Simulation summary

Compound	Symmetry	Case	Theory	Remark	Result
C52H62Si2	P-1, triclinic	at 1.5 GPa	rVV10	doubtful: the cell isn't fully relaxed	calculated smallest direct gap 0.522 eV
Fe3CoN4 (iron cobalt nitride)	P-43m, cubic	+0.5% biaxial strain in the (001) plane	AM05	-	DOS near E_F (about ±0.2 eV) 0.554 states/eV per atom
Ca3HfTiMnO9	P3m1	-	PBEsol	doubtful	conduction-band effective mass 0.69 mₑ
SrGa2	P6/mmm	-	MACE-MPA-0 (machine-learned potential)	-	atomic volume 26.1 Å3/atom